compound, symmetry, system, method, remark, result
ScPd2LiTe2, "I-42d, #122", -, r2SCAN+rVV10, -, enthalpy of formation -0.99 eV/atom
Zr2Sc10Mg5Te21Se3, "P3m1, #156", -, r2SCAN+rVV10, -, volume 30.7 Å³ per atom
SiNH, "R3m, #160", (01-18) face, r2SCAN+rVV10, perhaps lowered by a distortion, surface energy 1.36 J m-2
TiAlLaBaO6, "F-43m, #216", -, HSE06, -, calculated Eg^dir 4.43 eV; calculated band gap with SOC 4.42 eV
TeSe2, P-3m1, -, HSE06, -, calculated Eg^dir 0.33 eV
ZnGe2Se3, "Pmmn, #59", -, r2SCAN, -, calculated band gap 1.27 eV
Zn14InGa3O20, Cmc21, -, r2SCAN, -, net magnetization 0.00 μB per atom
Pb4Zr6C3, "R-3m, #166", -, r2SCAN, -, calculated density 9.15 g/cm^3; E_compound − E_competing phases 37 meV atom⁻¹; E_coh per atom 5.95 eV/atom; DOS(EF) 0.37 per eV per atom
TbB3O6, C2/c, -, r2SCAN, -, enthalpy of formation -2.98 eV/atom
Ni2K2Si2O7, "P63/mcm, #193", V_O⁰ center, r2SCAN+U, -, total magnetic moment change ΔM upon vacancy formation 0.00 μ_B
Li2La3C, I4/mmm, -, r2SCAN, the magnetic order is undecided, largest atomic magnetic moment 0.09 μ_B; magnetization 0.08 T; modulus of the electron spin polarization P(EF) 27 %
strontium oxide, "P63/mmc, #194", -, r2SCAN, -, energy gain upon hole self-trapping 0.49 eV; depth of the hole polaron level 1.56 eV